TiHfN in #65 / GGA-PBEsol / lattice constant a: 6.957 angstrom / b lattice parameter: 7.474 angstrom / lattice parameter c: 3.119 angstrom
(010) Mo3WTa surface in #8, 6.7 Å thick / GGA-PBEsol / γ_surf: 3.31 J m⁻²